- Si4Ge2SnC (Cm, No. 8): PET-OMat-S (machine-learned potential) isotropic shear modulus μ (Hill approximation) 32.27 GPa, isotropic Young's modulus in the Voigt–Reuss–Hill (VRH) scheme 81.53 GPa, Γ-point frequency of the computational cell's topmost phonon branch 731.0 1/cm, ΔE_mix vs. Cm Si2GeSn and Cm Si2GeC 143.9 meV atom⁻¹, Poisson's ratio from the Hill-averaged bulk and shear moduli 0.263, v_L (polycrystal) 5.061 km/s
- ordered Cd0.5Hg0.5Se0.5S0.5 (Cc, No. 9): PBEsol isotropic shear modulus μ (Hill approximation) 15.65 GPa, isotropic Young's modulus in the Voigt–Reuss–Hill (VRH) scheme 42.94 GPa, Γ-point frequency of the computational cell's topmost phonon branch 273.1 1/cm, ΔE_mix vs. I-42d CdHgSe2 and I-42d CdHgS2 2.673 meV atom⁻¹, Poisson's ratio from the Hill-averaged bulk and shear moduli 0.372, v_L (polycrystal) 3.412 km/s
- VCd2O4 (C2/m, No. 12): PBEsol isotropic shear modulus μ (Hill approximation) 35.44 GPa, isotropic Young's modulus in the Voigt–Reuss–Hill (VRH) scheme 97.24 GPa, Γ-point frequency of the computational cell's topmost phonon branch 659.2 1/cm, largest local magnetic moment (spin contribution) 0.819 μ_B, Poisson's ratio from the Hill-averaged bulk and shear moduli 0.372, v_L (polycrystal) 5.299 km/s
- Cu2BaSi (Pmmn, No. 59): SevenNet-l3i5 (machine-learned potential) isotropic shear modulus μ (Hill approximation) 19.84 GPa, isotropic Young's modulus in the Voigt–Reuss–Hill (VRH) scheme 52.90 GPa, Poisson's ratio from the Hill-averaged bulk and shear moduli 0.333, v_L (polycrystal) 3.737 km/s, polycrystalline transverse sound velocity 1.868 km/s, elastic Debye temperature θ_D 224.8 K
- MoNb5CN5 (P3m1, No. 156): PET-OMat-S (machine-learned potential) isotropic shear modulus μ (Hill approximation) 187.1 GPa, isotropic Young's modulus in the Voigt–Reuss–Hill (VRH) scheme 467.0 GPa, elastic stiffness coefficient c11 538.3 GPa, elastic stiffness coefficient c12 176.7 GPa, elastic stiffness coefficient c13 169.4 GPa, elastic stiffness coefficient c33 692.0 GPa
- RhNbSb (F-43m, No. 216): PET-OMAD-S (machine-learned potential) isotropic shear modulus μ (Hill approximation) 46.34 GPa, isotropic Young's modulus in the Voigt–Reuss–Hill (VRH) scheme 124.8 GPa, elastic stiffness coefficient c11 195.9 GPa, elastic stiffness coefficient c12 105.6 GPa, elastic stiffness coefficient c44 47.13 GPa, Poisson's ratio from the Hill-averaged bulk and shear moduli 0.347
- YFrTe2 (P6_3/mmc, No. 194): PET-MAD-S 1.6 (machine-learned potential) isotropic shear modulus μ (Hill approximation) 15.22 GPa, isotropic Young's modulus in the Voigt–Reuss–Hill (VRH) scheme 38.40 GPa, elastic stiffness coefficient c11 45.27 GPa, elastic stiffness coefficient c12 14.26 GPa, elastic stiffness coefficient c13 17.13 GPa, elastic stiffness coefficient c33 55.73 GPa
- SnAuHf4N2 (P-6m2, No. 187): PET-OMat-S (machine-learned potential) isotropic shear modulus μ (Hill approximation) 70.63 GPa, isotropic Young's modulus in the Voigt–Reuss–Hill (VRH) scheme 184.4 GPa, elastic stiffness coefficient c11 239.0 GPa, elastic stiffness coefficient c12 105.6 GPa, elastic stiffness coefficient c13 120.1 GPa, elastic stiffness coefficient c33 251.2 GPa
- Ba4N2FI (R-3m, No. 166): PET-MAD-S 1.6 (machine-learned potential) isotropic shear modulus μ (Hill approximation) 23.12 GPa, isotropic Young's modulus in the Voigt–Reuss–Hill (VRH) scheme 58.58 GPa, elastic stiffness coefficient c11 71.71 GPa, elastic stiffness coefficient c12 26.66 GPa, elastic stiffness coefficient c13 26.23 GPa, elastic stiffness coefficient c33 75.60 GPa
- AsSeBr (P21/m): LDA isotropic shear modulus μ (Hill approximation) 14.85 GPa, isotropic Young's modulus in the Voigt–Reuss–Hill (VRH) scheme 38.02 GPa, Poisson's ratio from the Hill-averaged bulk and shear moduli 0.280
- InCoSc2 (P4/mmm, No. 123): PET-OMat-S (machine-learned potential) isotropic shear modulus μ (Hill approximation) 45.08 GPa, isotropic Young's modulus in the Voigt–Reuss–Hill (VRH) scheme 115.0 GPa, elastic stiffness coefficient c11 143.8 GPa, elastic stiffness coefficient c12 53.85 GPa, elastic stiffness coefficient c13 61.82 GPa, elastic stiffness coefficient c33 126.9 GPa
- HgZn5Te6 (P3m1): Stillinger-Weber (force field) isotropic shear modulus μ (Hill approximation) 18.88 GPa, isotropic Young's modulus in the Voigt–Reuss–Hill (VRH) scheme 50.28 GPa, elastic stiffness coefficient c11 78.14 GPa, elastic stiffness coefficient c12 38.21 GPa, elastic stiffness coefficient c13 34.66 GPa, elastic stiffness coefficient c33 76.97 GPa
- In4GeS3 (I4/mmm, No. 139): PET-OMat-S (machine-learned potential) isotropic shear modulus μ (Hill approximation) 28.95 GPa, isotropic Young's modulus in the Voigt–Reuss–Hill (VRH) scheme 75.20 GPa, elastic stiffness coefficient c11 106.7 GPa, elastic stiffness coefficient c12 36.82 GPa, elastic stiffness coefficient c13 41.01 GPa, elastic stiffness coefficient c33 109.9 GPa
- YAcNa2Te3S (Pm, No. 6): PET-OMat-S (machine-learned potential) isotropic shear modulus μ (Hill approximation) 13.38 GPa, isotropic Young's modulus in the Voigt–Reuss–Hill (VRH) scheme 33.36 GPa, Γ-point frequency of the computational cell's topmost phonon branch 212.5 1/cm, ΔE_mix vs. P2/m Na2AcYS4 and P2/m Na2AcYTe4 29.80 meV atom⁻¹, Poisson's ratio from the Hill-averaged bulk and shear moduli 0.247, v_L (polycrystal) 2.867 km/s
- Al3PdTi2 (R-3m, No. 166): MACE-MPA-0 (machine-learned potential) isotropic shear modulus μ (Hill approximation) 70.28 GPa, isotropic Young's modulus in the Voigt–Reuss–Hill (VRH) scheme 178.3 GPa, elastic stiffness coefficient c11 214.9 GPa, elastic stiffness coefficient c12 69.84 GPa, elastic stiffness coefficient c13 91.76 GPa, elastic stiffness coefficient c33 222.2 GPa
- Ta4SiCN2 (Pmm2, No. 25): PET-OMat-S (machine-learned potential) isotropic shear modulus μ (Hill approximation) 102.3 GPa, isotropic Young's modulus in the Voigt–Reuss–Hill (VRH) scheme 269.7 GPa, Poisson's ratio from the Hill-averaged bulk and shear moduli 0.319, v_L (polycrystal) 5.418 km/s, polycrystalline transverse sound velocity 2.796 km/s, elastic Debye temperature θ_D 400.9 K
- GaAl2YN4 (Pm, No. 6): SevenNet-0 (machine-learned potential) isotropic shear modulus μ (Hill approximation) 60.71 GPa, isotropic Young's modulus in the Voigt–Reuss–Hill (VRH) scheme 160.4 GPa, Poisson's ratio from the Hill-averaged bulk and shear moduli 0.321, v_L (polycrystal) 7.255 km/s, polycrystalline transverse sound velocity 3.728 km/s, elastic Debye temperature θ_D 531.9 K
- Cd5ZnS4Se2 (Pmm2): SevenNet-0 (machine-learned potential) isotropic shear modulus μ (Hill approximation) 14.17 GPa, isotropic Young's modulus in the Voigt–Reuss–Hill (VRH) scheme 38.89 GPa, Poisson's ratio from the Hill-averaged bulk and shear moduli 0.373, v_L (polycrystal) 3.812 km/s, polycrystalline transverse sound velocity 1.716 km/s, elastic Debye temperature θ_D 193.8 K
- rock-salt yttrium(III) phosphide: PET-OMAD-S (machine-learned potential) isotropic shear modulus μ (Hill approximation) 57.40 GPa, isotropic Young's modulus in the Voigt–Reuss–Hill (VRH) scheme 142.9 GPa, elastic stiffness coefficient c11 220.3 GPa, elastic stiffness coefficient c12 29.84 GPa, elastic stiffness coefficient c44 40.39 GPa, Γ-point frequency of the computational cell's topmost phonon branch 284.8 1/cm
- Al2InScO6 (P-3m1, No. 164): MACE-MPA-0 (machine-learned potential) isotropic shear modulus μ (Hill approximation) 94.66 GPa, isotropic Young's modulus in the Voigt–Reuss–Hill (VRH) scheme 242.9 GPa, elastic stiffness coefficient c11 289.8 GPa, elastic stiffness coefficient c12 137.9 GPa, elastic stiffness coefficient c13 131.6 GPa, elastic stiffness coefficient c33 299.5 GPa
- In3RhGa2 (Immm): MACE-MPA-0 (machine-learned potential) isotropic shear modulus μ (Hill approximation) 16.51 GPa, isotropic Young's modulus in the Voigt–Reuss–Hill (VRH) scheme 45.41 GPa, Poisson's ratio from the Hill-averaged bulk and shear moduli 0.375, v_L (polycrystal) 3.256 km/s, polycrystalline transverse sound velocity 1.454 km/s, elastic Debye temperature θ_D 177.6 K
- ZrAl2O5 (Cmcm, No. 63): rigid-ion Morse (force field) isotropic shear modulus μ (Hill approximation) 76.10 GPa, isotropic Young's modulus in the Voigt–Reuss–Hill (VRH) scheme 202.6 GPa, Poisson's ratio from the Hill-averaged bulk and shear moduli 0.331, v_L (polycrystal) 8.508 km/s, polycrystalline transverse sound velocity 4.273 km/s, elastic Debye temperature θ_D 637.4 K
- ordered Mg0.75Zn0.25Se (P-43m, No. 215): MACE-MPA-0 (machine-learned potential) isotropic shear modulus μ (Hill approximation) 19.46 GPa, isotropic Young's modulus in the Voigt–Reuss–Hill (VRH) scheme 51.56 GPa, elastic stiffness coefficient c11 64.22 GPa, elastic stiffness coefficient c12 41.47 GPa, elastic stiffness coefficient c44 27.89 GPa, Poisson's ratio from the Hill-averaged bulk and shear moduli 0.325
- NbCaNO2 (P4mm, No. 99): MACE-MPA-0 (machine-learned potential) isotropic shear modulus μ (Hill approximation) 45.82 GPa, isotropic Young's modulus in the Voigt–Reuss–Hill (VRH) scheme 119.5 GPa, elastic stiffness coefficient c11 206.0 GPa, elastic stiffness coefficient c12 59.18 GPa, elastic stiffness coefficient c13 83.29 GPa, elastic stiffness coefficient c33 99.86 GPa